DFT results

When rhombohedral Ga2PN [R3m] is calculated with PET-OMat-S (machine-learned potential), the cell volume per atom is 16 Å³/atom.

We ran GGA-PBE on rhombohedral Mg6ZnS7 [R-3m] and found that its cell volume per atom is 18 Å³/atom.